Computed values

Ni1 Se1 (P42/mnm, No. 136)
functional: DFT (PBEsol)
E_form: -0.26 eV/atom
experiment: Ni1 Se1 (phase not stated): formation enthalpy -74.893 kJ/mol

Mg1 P4 (P21/c, No. 14)
functional: r²SCAN+rVV10
remark: doubtful: it includes the strain energy of another functional's geometry
E_form: -0.40 eV/atom

As2 Au5 Ba2 Sb1 (P-4m2, No. 115)
functional: DFT (r2SCAN)
volume: 25.2 A^3/atom

Sr2PAt (R-3m)
functional: PET-MAD-S 1.6 (machine-learned potential)
volume: 36.8 A^3/atom

ordered In0.5Al0.5Se (C2/c, No. 15)
functional: DFT (r2SCAN)
average electron effective mass: 0.26 m_0

Ba1 F6 Mo1 (11-20) surface (R-3m, No. 166), 11.2 Å thick film
functional: hybrid DFT (HSE06)
theoretical VBM–CBM gap: 1.69 eV

Ir3 Mg2 Sb1 (P-3m1, No. 164)
functional: SevenNet-0 (machine-learned potential)
elastic constant C44: 29.94 GPa
Voigt-Reuss-Hill Poisson ratio ν_VRH: 0.402
longitudinal sound speed in the polycrystalline material: 4.200 km/s
shear sound speed (polycrystalline): 1.703 km/s
Debye temperature from elastic constants: 227.8 K

B2 Ba2 Cd1 O6, slab model of the (100) surface, ~8 Å thick
functional: DFT (PBEsol)
theoretical Eg (direct): 2.636 eV

N1 Pd1 Ti2 (11-20) surface (R-3m, No. 166), 7.3 Å thick film
functional: DFT (r2SCAN)
work function Φ: 3.49 eV

Nb2 Pt1 S8 Sn1 (Pm, No. 6), two-dimensional crystal, number of layers: 1
functional: r²SCAN+rVV10
E_form: -0.80 eV/atom

As5 Au1 Sr8 (I-4, No. 82), Ba_{Sr} (site 2 of 2), site fraction 1/16
functional: DFT (r2SCAN)
lattice constant a: 9.552 Å
c: 9.484 Å
average bond length at the dopant site (10 nearest neighbors): 3.506 Å
atomic volume change ΔΩ/Ω0: 1.158 %

Be1 Te2 Zn1 (11-20) surface (P3m1, No. 156), 10.3 Å thick film
functional: r²SCAN+rVV10
theoretical VBM–CBM gap: 2.29 eV

Al4 As1 N1 P2 (Pmm2, No. 25)
functional: DFT (r2SCAN)
volume: 17.9 A^3/atom

Ge4 Ni3 (C2/m, No. 12)
functional: DFT (r2SCAN)
lattice constant a: 6.511 Å
cell length b: 3.740 Å
c: 8.522 Å
mass per unit volume: 7.724 g/cc
⟨dNN⟩: 2.393 Å
avg. distance from Ge to its 6 NNs: 2.478 Å

Au3 Pt1 Sc4 (Pmmm, No. 47), neutral V_{Pt}, 32 atoms per supercell
functional: DFT (r2SCAN)
electronic density of states near the Fermi level (within about 0.4 eV): 0.676 states/eV per atom

SnGeO2 (P4/nmm), Al substituting for Sn, 1 in 8
functional: hybrid DFT (HSE06)
theoretical maximum gap around the Fermi energy: 0.561 eV
theoretical energy separation between the highest filled and lowest empty states: 0.400 eV
net spin magnetic moment per cell: 1 μ_B
maximum atom-resolved spin moment: 0.083 μ_B

Au1 Ba1 Sb1 Se3 (010) surface (P21/m, No. 11), 6.1 Å thick film
functional: DFT (r2SCAN)
E_vac − E_VBM: 4.81 eV

Co1 Ru5 Ta2 (P4/mmm, No. 123), neutral V_{Ta} (next to 4 Co and 8 Ru), 32-atom supercell, referenced to the pure elements
functional: MACE-MPA-0 (machine-learned potential)
defect formation energy: 4.23 eV

Au1 Sn3 Sr3 (P-1, No. 2), neutral V_{Sn} (next to 1 Au and 1 Sn), 28-atom supercell, referenced to the pure elements
functional: hybrid DFT (HSE06)
remark: doubtful: it includes the strain energy of another functional's geometry
defect formation energy: 1.85 eV

Au3 Bi1 In1 Sn1 (R3, No. 146), neutral Bi_{i}, 24 atoms per supercell
functional: r²SCAN+D3(BJ)-ATM
remark: doubtful: the cells may differ in a second way, such as a distortion that only some of them made, so their differences needn't come from the stated change
electronic density of states near the Fermi level (within about 0.4 eV): 0.374 states/eV per atom

Ag1 Br6 Cs2 Cu1 (I4/mmm, No. 139)
functional: DFT (PBEsol)
bulk modulus B: 16 GPa

Ag1 Cd2 Ga1 Se4 (Fmm2, No. 42)
functional: hybrid DFT (HSE06)
lattice constant a: 8.615 Å
cell length b: 8.614 Å
c: 11.66 Å
mass per unit volume: 5.514 g/cc
⟨dNN⟩: 2.513 Å
avg. distance from Ga to its 4 NNs: 2.423 Å
experiment: Ag1 Cd2 Ga1 Se4 (orthorhombic wurtzite superstructure): density 5.763 g/cm³ (calculated from lattice parameters)

Li1 O6 Sc1 Ti2 (Pmc21, No. 26), Pb_{Li}, site fraction 1/4
functional: DFT (r2SCAN)
substitutional energy: 4.44 eV

Mg3ZnSe3Te (Pm)
functional: hybrid DFT (HSE06)
lattice constant a: 6.904 Å
cell length b: 4.269 Å
c: 7.375 Å
mass per unit volume: 3.841 g/cc
⟨dNN⟩: 2.550 Å
avg. distance from Zn to its 4 NNs: 2.560 Å